PW91 run on zinc-blende MgO, on the lattice of ZnO finished: shear modulus (Hill average) = 43.08 GPa, Young's modulus (Hill average) = 115.0 GPa, elastic constant C44 = 78.30 GPa [measured: unstrained MgO (Fm-3m): shear modulus 130.8 GPa, Young's modulus 310 GPa (ceramic, typical value)]
LDA run on MgZnF4 [Cmmm] finished: shear modulus (Hill average) = 41.90 GPa, Young's modulus (Hill average) = 112.2 GPa
EAM (force field) run on tetragonal Fe₂CoPt₅ [P4/mmm, No. 123] finished: shear modulus (Hill average) = 70.69 GPa, Young's modulus (Hill average) = 193.8 GPa, elastic constant C11 = 363.0 GPa, elastic constant C12 = 171.9 GPa, elastic constant C13 = 220.6 GPa, elastic constant C33 = 299.4 GPa
MACE-MPA-0 (machine-learned potential) run on trigonal InAl₂N₃ [P3m1, No. 156] finished: shear modulus (Hill average) = 87.03 GPa, Young's modulus (Hill average) = 224.3 GPa, elastic constant C11 = 317.4 GPa, elastic constant C12 = 112.0 GPa, elastic constant C13 = 89.84 GPa, elastic constant C33 = 375.8 GPa
SevenNet-l3i5 (machine-learned potential) run on Sr3NiFe2O6 [P4/mmm] finished: shear modulus (Hill average) = 47.85 GPa, Young's modulus (Hill average) = 122.2 GPa, elastic constant C11 = 168.8 GPa, elastic constant C12 = 94.26 GPa, elastic constant C13 = 41.76 GPa, elastic constant C33 = 142.7 GPa
SevenNet-l3i5 (machine-learned potential) run on VFeNiGe [F-43m] finished: shear modulus (Hill average) = 37.67 GPa, Young's modulus (Hill average) = 106.9 GPa, elastic constant C11 = 232.4 GPa, elastic constant C12 = 216.3 GPa, elastic constant C44 = 90.55 GPa, Poisson's ratio (Hill average) = 0.420
r²SCAN run on cubic ScN [Fm3̄m, No. 225] finished: shear modulus (Hill average) = 168.9 GPa, Young's modulus (Hill average) = 401.3 GPa, elastic constant C11 = 422.1 GPa, elastic constant C12 = 110.6 GPa, elastic constant C44 = 178.2 GPa
PET-OMat-S (machine-learned potential) run on monoclinic Zn₃HgS₂Se₂ [Cm, No. 8] finished: shear modulus (Hill average) = 23.94 GPa, Young's modulus (Hill average) = 62.87 GPa, Poisson's ratio (Hill average) = 0.313, longitudinal speed of sound in a polycrystal = 4.011 km/s, transverse speed of sound in a polycrystal = 2.092 km/s, elastic Debye temperature = 243.4 K